Task: estimate the DFT-PBEsol result for V$_2$NbHfC$_4$ in No. 25.
Answer: calculated band-gap energy 0.00 eV

Q: What does DFT-r2SCAN give for Ca$_2$BN$_2$Cl in No. 166?
A: The CBM effective mass is 0.45 m₀.

Task: estimate the HSEsol result for Pt$_3$HfS$_8$ in No. 164.
Answer: calculated smallest valence-to-conduction band gap at the same k-point 1.712 eV

Task: estimate the r²SCAN+rVV10 result for Pt$_5$V in No. 123 (remark: doubtful: it includes the strain energy of another functional's geometry).
Answer: E$_{form}$ -0.29 eV/atom

Q: What does DFT-PBEsol give for SrMgAu2Sn in I-4m2?
A: The bulk modulus K is 67 GPa.

Task: estimate the MACE-MPA-0 (machine-learned potential) result for Sc$_2$S$_3$ in No. 148 (under an applied pressure of 2 GPa).
Answer: cell volume per atom 21.1 Å³/atom

Q: What does DFT-PBEsol give for Al4CS2O2 in Cmc21?
A: The directionally averaged hole effective mass (harmonic mean) is 0.669 m₀ and the ω$_{max}$(Γ) of the simulation cell is 829.3 cm⁻¹.

Task: estimate the DFT (LDA) result for As$_3$PS$_6$ in No. 6.
Answer: calculated band-gap energy 0.47 eV

Task: estimate the AM05 result for Hf2Pd3Ag in P4mm.
Answer: cell volume per atom 16.7 Å³/atom

Task: estimate the DFT-PBEsol result for NbV$_4$ in No. 166.
Answer: C$_{33}$ 214.4 GPa, C$_{44}$ 50.27 GPa, Drude plasma energy ħω_p averaged over directions 6.333 eV, basal-plane Drude plasma energy ħω_p 6.247 eV, ρ × λ (directional average) 4.701 10⁻¹⁶ Ω m² and resistivity–mean free path product in the basal plane 4.718 10⁻¹⁶ Ω m²

Task: estimate the rSCAN result for Re$_3$Si$_4$ in No. 139.
Answer: near-Fermi-level density of states (DOS, window half-width ≈ 0.2 eV) 0.389 states/eV per atom

Q: What does PET-OMAD-S (machine-learned potential) give for MoTaV$_6$ in No. 123?
A: The E$_{form}$ is -0.02 eV/atom.

Task: estimate the DFT-PBEsol result for InFeBa$_2$O$_6$ in No. 225 (remark: not the ground state).
Answer: bulk modulus K 149 GPa

Task: estimate the DFT-r2SCAN result for HfTaCN in No. 160.
Answer: cell volume per atom 11.4 Å³/atom

Q: What does DFT-HSE06 give for Sn$_2$Cu in No. 140?
A: The cell volume per atom is 21.1 Å³/atom.

Task: estimate the r²SCAN+D3(BJ) result for AlNb$_2$C in No. 166 (+3% (0001) biaxial strain).
Answer: near-Fermi-level density of states (DOS, window half-width ≈ 0.2 eV) 0.477 states/eV per atom, ⟨v$_F$⟩ 4.705 10⁵ m/s, strain-induced change in total energy 24.54 meV atom⁻¹ and average in-plane normal stress (+ tensile, − compressive) 8.907 GPa

Q: What does DFT-r2SCAN give for Sc$_2$SrTe$_4$ in No. 10?
A: The cell volume per atom is 33.9 Å³/atom.

Task: estimate the DFT (LDA) result for NbHf$_3$C$_2$Si$_2$ in No. 156.
Answer: near-Fermi-level density of states (DOS, window half-width ≈ 0.2 eV) 0.466 states/eV per atom

Task: estimate the DFT (LDA) result for Cd$_4$MgTe$_5$ in No. 119.
Answer: calculated band-gap energy 0.95 eV

Task: estimate the DFT-r2SCAN result for AlRu$_2$YSi in No. 107.
Answer: cell volume per atom 17.3 Å³/atom

Task: estimate the HSE06+D3(BJ) result for GeTe in No. 63 (remark: without LO-TO splitting).
Answer: top zone-centre optical mode 285 cm⁻¹
Experimentally, GeTe (rhombohedral, R3m) has a highest zone-centre phonon of 140 cm⁻¹ (A1 mode, Raman).

Q: What does rev-vdW-DF2 give for In$_2$ScYN$_4$ in No. 12?
A: The calculated smallest valence-to-conduction band gap at the same k-point is 1.980 eV.

Q: What does DFT-PBEsol give for RhRuZrMg in No. 99?
A: The elastic-constant Debye temperature T$_D$ is 387.5 K.

Task: estimate the DFT-PBEsol result for InCu$_5$ in No. 189.
Answer: near-Fermi-level density of states (DOS, window half-width ≈ 0.2 eV) 0.302 states/eV per atom, Drude plasma energy ħω_p averaged over directions 7.976 eV, basal-plane Drude plasma energy ħω_p 7.550 eV, free-carrier plasma energy in the c direction 8.767 eV, ρ × λ (directional average) 8.446 10⁻¹⁶ Ω m² and resistivity–mean free path product in the basal plane 9.232 10⁻¹⁶ Ω m²